[PBE] LaYScAlO6 (space group I-4), on the lattice of LaBiScAlO6: calculated smallest direct gap = 3.521 eV
[HSE06@PBE] Sn4S7Se (space group #6), ε_[100] = -3%, uniaxial: calculated smallest direct gap = 1.374 eV
[HSE06] CsSnClI2 (space group #47): calculated smallest direct gap = 2.313 eV
[WC] AgCu3O2 (space group #64), ε_[100] = +2%, uniaxial: calculated smallest direct gap = 0.484 eV